Calculated properties

amorphous InGaZnO_x (In/Ga/Zn molar ratio 2/2/1), O atom (bonded to 2 In and 1 Ga at 1.89 to 2.25 Å), quenched sample no. 6, free of defects; HSE06 on r2SCAN geometries (remark: such values missed their lab check; a learned potential made the glass); ¹⁷O NMR quadrupolar coupling parameter C_Q 4.67 MHz
In₂O₃ with an amorphous structure, O atom (bonded to 4 In; 3.76 Å from the defect) at an O vacancy holding two H (charge +2; as one H on metal and a hydroxyl; the missing O was bonded to 4 In; nearest metals In at 2.0 Å, In at 2.1 Å, In at 2.7 Å, In at 2.8 Å and In at 3.8 Å); HSE06 on r2SCAN geometries (remark: such values missed their lab check; a learned potential made the glass); ¹⁷O NMR quadrupolar coupling parameter C_Q -3.12 MHz
InGaZnO₄ with an amorphous structure, O atom (bonded to 3 In and 1 Zn; 3.36 Å from the defect) at an O vacancy (charge +2; the missing O was bonded to 2 In and 2 Zn; nearest metals Zn at 2.2 Å, In at 2.4 Å, In at 2.4 Å, Ga at 3.0 Å and Zn at 3.5 Å); r²SCAN (remark: such values missed their lab check; a learned potential made the glass; includes a lasting rearrangement of the glass); ¹⁷O NMR quadrupolar coupling parameter C_Q 2.03 MHz; EFG asymmetry parameter η 0.75
amorphous InGaZnO_x (In/Ga/Zn molar ratio 3/2/1), O atom (bonded to 4 In; 3.57 Å from the defect) at an O vacancy holding one H (charge +1; as H on metal; the missing O was bonded to 2 In and 2 Ga; nearest metals Ga at 2.1 Å, In at 2.2 Å, In at 2.2 Å, Ga at 2.4 Å and In at 3.5 Å); LAK on r2SCAN geometries (remark: such values missed their lab check; a learned potential made the glass); ¹⁷O NMR quadrupolar coupling parameter C_Q 2.76 MHz
amorphous InGaZnO_x (In/Ga/Zn molar ratio 1/1/2), O atom (bonded to 2 In and 2 Zn; 3.25 Å from the defect) at an O vacancy holding two H (charge 0; as two H on metals; the missing O was bonded to 2 In and 2 Zn; nearest metals Zn at 2.1 Å, Zn at 2.2 Å, In at 2.2 Å, In at 2.5 Å and Zn at 3.5 Å); r²SCAN (remark: such values missed their lab check; a learned potential made the glass); ¹⁷O NMR quadrupolar coupling parameter C_Q -1.28 MHz; EFG asymmetry parameter η 0.07
amorphous InGaZnO_x (In/Ga/Zn molar ratio 10/1/1), O atom (bonded to 4 In at 2.15 to 2.29 Å), quenched sample no. 1, free of defects; r²SCAN (remark: such values missed their lab check; a learned potential made the glass); ¹⁷O NMR quadrupolar coupling parameter C_Q 1.17 MHz; EFG asymmetry parameter η 0.36
amorphous InGaZnO_x (In/Ga/Zn molar ratio 2/1/3), O atom (bonded to 2 In and 1 Ga at 1.82 to 2.15 Å), quenched sample no. 1, free of defects; r²SCAN (remark: such values missed their lab check; a learned potential made the glass); ¹⁷O NMR quadrupolar coupling parameter C_Q 5.55 MHz; EFG asymmetry parameter η 0.47
non-crystalline Ga-Zn oxide of metal composition Ga:Zn = 1:1, O atom (bonded to 2 Ga and 1 Zn at 1.86 to 1.96 Å), quenched sample no. 2, free of defects; HSE06 on r2SCAN geometries (remark: such values missed their lab check; a learned potential made the glass); ¹⁷O NMR quadrupolar coupling parameter C_Q 5.03 MHz
Ga₂O₃ with an amorphous structure, O atom (bonded to 3 Ga at 1.84 to 1.98 Å), quenched sample no. 2, free of defects; HSE06 on r2SCAN geometries (remark: such values missed their lab check; a learned potential made the glass); ¹⁷O NMR quadrupolar coupling parameter C_Q 5.22 MHz
amorphous InGaZnO_x (In/Ga/Zn molar ratio 2/1/1), O atom (bonded to 2 Ga and 1 Zn; 3.78 Å from the defect) at interstitial H (charge -1; as a hydroxyl; nearest metals Zn at 2.4 Å, Zn at 2.5 Å, In at 2.6 Å, In at 2.8 Å and In at 3.0 Å); r²SCAN (remark: such values missed their lab check; a learned potential made the glass; metals trap two of the electrons, and in HSE06 such forms are almost never as stable as charge +1); ¹⁷O NMR quadrupolar coupling parameter C_Q 3.90 MHz; EFG asymmetry parameter η 0.86
non-crystalline In-Zn oxide of metal composition In:Zn = 1:3, O atom (bonded to 3 Zn; to 4 Zn without the defect; 3.32 Å from the defect) at an O vacancy (charge 0; the missing O was bonded to 2 In and 2 Zn; nearest metals In at 1.7 Å, Zn at 2.3 Å, In at 2.5 Å, Zn at 2.6 Å and Zn at 3.1 Å); LAK on r2SCAN geometries (remark: such values missed their lab check; a learned potential made the glass; it may ionize in a larger cell; includes a lasting rearrangement of the glass); ¹⁷O NMR quadrupolar coupling parameter C_Q 3.92 MHz
amorphous InGaZnO_x (In/Ga/Zn molar ratio 4/2/3), O atom (bonded to 3 In and 1 Zn; 3.37 Å from the defect) at an O vacancy (charge 0; the missing O was bonded to 3 In and 1 Zn; nearest metals In at 1.7 Å, In at 2.1 Å, Zn at 2.4 Å, In at 2.7 Å and Zn at 3.1 Å); r²SCAN (remark: such values missed their lab check; a learned potential made the glass; it may ionize in a larger cell); ¹⁷O NMR quadrupolar coupling parameter C_Q 2.73 MHz; EFG asymmetry parameter η 0.63
non-crystalline In-Ga oxide of metal composition In:Ga = 1:1, O atom (bonded to 2 In and 2 Ga at 1.86 to 2.31 Å), quenched sample no. 2, free of defects; r2SCAN with semicore states (remark: such values missed their lab check; a learned potential made the glass); ¹⁷O NMR quadrupolar coupling parameter C_Q 2.67 MHz
non-crystalline In-Ga oxide of metal composition In:Ga = 1:2, O atom (bonded to 1 In and 3 Ga; 3.87 Å from the defect) at an O vacancy holding two H (charge 0; as two H on metals; the missing O was bonded to 1 In and 2 Ga; nearest metals Ga at 1.9 Å, In at 2.4 Å, In at 3.1 Å, Ga at 3.3 Å and Ga at 3.4 Å); HSE06 on r2SCAN geometries (remark: such values missed their lab check; a learned potential made the glass; includes a lasting rearrangement of the glass); ¹⁷O NMR quadrupolar coupling parameter C_Q -3.19 MHz
amorphous InGaZnO_x (In/Ga/Zn molar ratio 4/1/1), O atom (bonded to 2 In and 2 Zn at 2.01 to 2.22 Å), quenched sample no. 2, free of defects; r2SCAN with semicore states (remark: such values missed their lab check; a learned potential made the glass); ¹⁷O NMR quadrupolar coupling parameter C_Q -2.02 MHz
amorphous In-Ga-Zn oxide (In:Ga:Zn = 2:3:1), O atom (bonded to 1 In and 2 Ga; 2.64 Å from the defect) at an O vacancy holding one H (charge -1; as H on metal; the missing O was bonded to 2 In and 1 Ga; nearest metals Ga at 1.8 Å, In at 2.2 Å, In at 2.2 Å, Ga at 3.4 Å and In at 3.5 Å); HSE06 on r2SCAN geometries (remark: such values missed their lab check; a learned potential made the glass; it may ionize in a larger cell; metals trap two of the electrons, and in HSE06 such forms are almost never as stable as charge +1; includes a lasting rearrangement of the glass); ¹⁷O NMR quadrupolar coupling parameter C_Q 5.53 MHz